First-principles data

Compound	Symmetry	Functional	Result
Cu3Mn2O4Se4Sr4	C222, no. 21	DFT (r2SCAN)	Mn–O nearest-neighbor distance 2.02 Å; Cu–Se nearest-neighbor distance 2.49 Å; Sr–O nearest-neighbor distance 2.63 Å
Bi2GeSr5	Pnma, no. 62	r²SCAN+rVV10	Sr–Ge nearest-neighbor distance 3.10 Å; Sr–Bi nearest-neighbor distance 3.45 Å
marcasite-type NiSe2	Pnnm	DFT (r2SCAN)	distance between nearest selenium atoms 2.40 Å; Ni–Se nearest-neighbor distance 2.50 Å
SrCuHg2F8	P-1	r²SCAN+U	Cu–F nearest-neighbor distance 1.88 Å; Hg–F nearest-neighbor distance 2.25 Å; Sr–F nearest-neighbor distance 2.39 Å
Ba4MnN4	P-1, no. 2	DFT (r2SCAN)	Mn–N nearest-neighbor distance 1.76 Å; Ba–N nearest-neighbor distance 2.60 Å
Ba3Pb2(BO3)3Br	C2221	DFT (r2SCAN)	B–O nearest-neighbor distance 1.38 Å; Pb–O nearest-neighbor distance 2.30 Å; Ba–O nearest-neighbor distance 2.63 Å; Pb–Br nearest-neighbor distance 3.19 Å
CaIrLa3	C2, no. 5	DFT (r2SCAN)	La–Ir nearest-neighbor distance 2.66 Å; Ca–Ir nearest-neighbor distance 2.87 Å
Ag2CuInS4	I-4, no. 82	DFT (r2SCAN)	Cu–S nearest-neighbor distance 2.25 Å; In–S nearest-neighbor distance 2.48 Å; Ag–S nearest-neighbor distance 2.49 Å
Cs3F5	Fdd2	DFT (r2SCAN)	distance between nearest fluorine atoms 2.00 Å; Cs–F nearest-neighbor distance 2.95 Å
K3LaPu2S6	C2/m, no. 12	r²SCAN+rVV10	Pu–S nearest-neighbor distance 2.82 Å; La–S nearest-neighbor distance 2.89 Å; K–S nearest-neighbor distance 3.17 Å
GaPd12Sb3	P4/mmm, no. 123	DFT (r2SCAN)	Pd–Ga nearest-neighbor distance 2.75 Å; distance between nearest palladium atoms 2.75 Å; Pd–Sb nearest-neighbor distance 2.79 Å
Fe2Pt	C2/m, no. 12	DFT (r2SCAN)	Fe–Pt nearest-neighbor distance 2.61 Å
FeMgSb6	C2/m, no. 12	r²SCAN+rVV10	Fe–Sb nearest-neighbor distance 2.58 Å; Mg–Sb nearest-neighbor distance 2.83 Å
Ga2SrZn3	C2/m, no. 12	DFT (r2SCAN)	distance between nearest gallium atoms 2.53 Å; Zn–Ga nearest-neighbor distance 2.53 Å; Sr–Ga nearest-neighbor distance 3.24 Å
F4NiSr	I4/mcm, no. 140	r²SCAN+U	Ni–F nearest-neighbor distance 1.95 Å; Sr–F nearest-neighbor distance 2.48 Å
BiCe3Te2	P-3m1, no. 164	r²SCAN+rVV10	Ce–Te nearest-neighbor distance 3.23 Å; Ce–Bi nearest-neighbor distance 3.24 Å
AmCl6K2	P21/c, no. 14	r²SCAN+rVV10	Am–Cl nearest-neighbor distance 2.57 Å; K–Cl nearest-neighbor distance 3.16 Å
Sc4Y5	I4/mmm, no. 139	DFT (r2SCAN)	distance between nearest scandium atoms 3.19 Å; distance between nearest yttrium atoms 3.40 Å
Ir4La2MgSi3	P-4m2, no. 115	DFT (r2SCAN)	Ir–Si nearest-neighbor distance 2.43 Å; Mg–Ir nearest-neighbor distance 2.57 Å; La–Ir nearest-neighbor distance 3.15 Å
RuCuZnAl	Pmmm	DFT (r2SCAN)	Cu–Zn nearest-neighbor distance 2.54 Å; Ru–Al nearest-neighbor distance 2.54 Å
Al5GaTi4	P4/m, no. 83	DFT (r2SCAN)	Ti–Ga nearest-neighbor distance 2.66 Å; distance between nearest aluminum atoms 2.68 Å
CrF6Ge2	C2/c, no. 15	r²SCAN+U+rVV10	Ge–F nearest-neighbor distance 1.85 Å; Cr–F nearest-neighbor distance 1.97 Å
Ni3As2	Ibam	DFT (r2SCAN)	Ni–As nearest-neighbor distance 2.32 Å
Cs2Ba2PuO6	C2/m	r²SCAN+U	Pu–O nearest-neighbor distance 2.09 Å; Ba–O nearest-neighbor distance 2.65 Å; Cs–O nearest-neighbor distance 3.01 Å